alpha-Al2O3 (#167), Ca_Al–Cl_O, charge +2, spin 1, about C1 symmetry, nucleus: O with 3 Al at 1.85 to 1.93 Å, 1 Ca at 2.09 Å and 1 O at 2.11 Å, 2.11 Å from the atom with the most spin
functional: r²SCAN on HSE06 geometries
remark: in a test radical the isotropic part was over 25% off the all-electron value
isotropic ¹⁷O hyperfine coupling a: -43.8 MHz
axial ¹⁷O hyperfine coupling b (A∥ = a + 2b): -29.5 MHz

a free-standing (111) film of 5 cation layers cut from cubic (Fm-3m) HfO2, with 4 H2O taken up on each face per 44 Å² cell
functional: r²SCAN+rVV10
remark: not checked against measurements; the film left that phase as it relaxed, and what it became depends on the search
mean cation Bader charge in cation layer 1 (counted from the surface, mean of both faces): 2.67 e
mean cation Bader charge in cation layer 2 (counted from the surface, mean of both faces): 2.67 e
mean cation Bader charge in cation layer 3 (counted from the surface, mean of both faces): 2.67 e

hydroxylated β-Ga2O3(010), with 5.8 terminal OH and 5.8 bridging OH per nm², after adsorbing 2.9 HF per nm², 1.37 nm² cell
functional: r²SCAN+rVV10
remark: the starting surface has a lower form
mean Bader charge (added H bonded to 1 O): 0.64 e
mean H-O bond length (added H bonded to 1 O): 0.980 Å

Al-Ti compound Al3Ti (#139), self-supporting film (orientation (101), thickness 1.13 nm), Al3Ti-type (D022), 13 atomic planes, Al termination on both sides, truncated 0.87 Å above the next Al layer, 300 K, transport direction [010], resolved by projection onto atomic spheres
functional: DFT (r2SCAN)
share of the ballistic conductance (layer 1 from the top, Al): 3.7 %
share of the ballistic conductance (layer 2 from the top, Al): 1.2 %
share of the ballistic conductance (layer 3 from the top, Ti): 27.7 %
share of the ballistic conductance (layer 4 from the top, Al): 1.7 %
share of the ballistic conductance (layer 5 from the top, Al): 1.3 %
share of the ballistic conductance (layer 6 from the top, Al): 1.3 %

bare anatase TiO2(101), O atom (bonded to Ru; one of 2 alike) of intact adsorbed RuO4, coverage 0.86 per nm²
functional: r²SCAN+rVV10
bond length O-Ru: 1.67 Å
height above the adsorbate-free surface's top heavy atom: 2.9 Å

cubic Y2O3 (#206), Ca_Y–V_O, lowest-energy configuration for each charge state
functional: hybrid DFT (HSE06)
remark: the supercell may bias an open shell's anisotropy; not checked against measurements
slope of the formation energy with tensile biaxial strain in the (001) plane (charge 0, minimum over orientations): -28 meV/%
slope of the formation energy with tensile biaxial strain in the (001) plane (charge 0, maximum over orientations): -23 meV/%
slope of the formation energy with tensile strain under uniaxial stress along [110] (charge 0, minimum over orientations): -15 meV/%
slope of the formation energy with tensile strain under uniaxial stress along [110] (charge 0, maximum over orientations): -4 meV/%

GaN (gallium nitride), As_N–Li_Ga, charge 0, atom: Ga with 3 N at 1.93 to 1.94 Å and 1 As at 2.34 Å, 2.3 Å from the defect
functional: HSE06 ΔSCF on r²SCAN geometries
remark: such values missed their lab check, which had only other elements; HSE06 may give another structure
core-level Ga 2p binding-energy shift (relative to the perfect crystal): -0.02 eV

clean GaAs(110), C atom (bonded to 3 H and N; one of 6 alike) of intact adsorbed HfCp(NMe2)3, surface concentration Γ = 0.74 nm⁻²
functional: r²SCAN+rVV10
shortest bond length C-H: 1.09 Å
longest bond length C-H: 1.10 Å
bond length C-N: 1.47 Å
height above the adsorbate-free surface's top heavy atom: 1.6 Å

amorphous InGaO_x (In/Ga = 1/2), nearest metal to an H on metal at an O vacancy holding one H (charge +1)
functional: DFT (r2SCAN)
remark: such values missed their lab check; a learned potential made the glass; some sites aren't minima in HSE06; some sites include a lasting rearrangement of the glass
size of the quadrupole coupling C_Q of ⁷¹Ga (mean over 21 sites where that is Ga): 22.5 MHz
size of the quadrupole coupling C_Q of ⁷¹Ga (lowest of 21 sites where that is Ga): 6.1 MHz
size of the quadrupole coupling C_Q of ⁷¹Ga (highest of 21 sites where that is Ga): 45.6 MHz
scatter (1σ) of the size of the quadrupole coupling C_Q of ⁷¹Ga (over 21 sites where that is Ga): 10.3 MHz
size of the quadrupole coupling C_Q of ⁷¹Ga (mean over the 13 sites where it's bonded to 3 O and 1 H): 22.4 MHz
size of the quadrupole coupling C_Q of ⁷¹Ga (mean over the 8 sites where it's bonded to 4 O and 1 H): 22.7 MHz

atomic H adsorbed on Ni/Si-terminated NiSi(111) precovered with 1.3 iPr-amd per nm², 1.54 nm² cell, iPr-amd: N,N'-diisopropylacetamidinate
functional: rev-vdW-DF2
remark: this method missed its lab check on clean surfaces
formation energy (against H2(g)): -0.57 eV

the reaction cyclo[CCCHCHCH]* → CHCHCHCC* on Hf/N-terminated HfN(100)
functional: harmonic transition-state theory on rev-vdW-DF2
remark: this method missed its lab check on barriers; the saddle has no imaginary mode on a rigid slab; the barrier may be too low, as DFT didn't follow the whole path
log10 of the forward rate constant in s⁻¹ (200 °C): 1.2
log10 of the forward rate constant in s⁻¹ (300 °C): 3.4
log10 of the forward rate constant in s⁻¹ (400 °C): 4.9
log10 of the backward rate constant in s⁻¹ (300 °C): 6.5

•N≡Si2Ga dangling bond with an added F, near the interface of Si3N4 on polar-face GaN, 1.3 Å deep in a-Si3N4 on Ga-face GaN (0001), interface 1
functional: DFT (r2SCAN)
remark: one site in one model; one charge is only metastable; the glass itself may hold the carrier; a lower structure may be missing; the passivant also bonds to other atoms; the passivant doesn't stay bonded at the defect; the defect moves or rebonds away from this site; the same calculation in HSE06 missed its lab check
transition level above valence band of GaN (0/-1): -0.33 eV

WSe2 (tungsten selenide), Se PKA, 2H polytype, bonded to 3 W, 168-atom cell at 0 K, r2SCAN+rVV10 lattice, recoil about 3° off [11-20] and 47° from a bonded neighbour, impact parameter 0.2 Å to the Se atom 3.3 Å ahead, single trajectory at 29.7 eV recoil energy
functional: PBEsol on r²SCAN geometries
remark: not checked against measurements
potential energy over the perfect crystal's (at the trajectory's highest frame): 21.77 eV

alpha-As2Se3, Ir_As, 4e Wyckoff site, 3 Se neighbours, mean distance 2.43 Å
functional: r²SCAN+rVV10 with HSE06 band edges
remark: a lower state may be missing; unreliable, as a larger cell changes the relaxation energy greatly
relaxation energy (hole capture at charge -2): 0.56 eV

Si(100)-(2×1), with one OH and one H on each dimer, and every OH on the same side of the row, C atom (bonded to 3 H and B; one of 3 alike) of intact adsorbed BMe3, coverage 0.85 per nm²
functional: PBEsol ΔSCF on r²SCAN+rVV10 geometries
remark: its lab check passed, but had no case like this; the surface is metastable, as it has a lower form
core-level C 1s binding energy (from the vacuum level of the adsorbate-free surface, calibrated to one measured line): 287.57 eV

gaseous RuHF2, name: difluorohydridoruthenium
functional: G0W0@ωB97X-D3(BJ)//ωB97X-D3(BJ)
remark: not checked against measurements
binding energy of occupied level 13 (counted from the highest, with levels of like energy grouped): 17.1 eV
binding energy of occupied level 14 (counted from the highest, with levels of like energy grouped): 35.4 eV
binding energy of occupied level 15 (counted from the highest, with levels of like energy grouped): 36.0 eV